Simulation summary

the third transition state in the aqueous cleavage of the Zr-O bond of Zr(OH)3-OZr(OH)3 (a cluster model of ZrO2) by oxalic acid, 3 further explicit waters, etchant at 1 mol/L, a path on which the metal first binds the new group; at this point: Zr-O breaks | B3LYP-D4/C-PCM | Zr–O(leaving group) distance 3.176 angstrom | magnitude of the imaginary vibrational frequency 116 cm-1
the second transition state in the aqueous cleavage of the Zr-O bond of Zr(OH)3-OZr(OH)3 (a cluster model of ZrO2) by H3PO4, 4 further explicit waters, etchant at 1 mol/L, a path on which the metal first binds the new group; at this point: H transfer | B3LYP-D4/C-PCM | Zr–O(leaving group) distance 2.320 angstrom | magnitude of the imaginary vibrational frequency 774 cm-1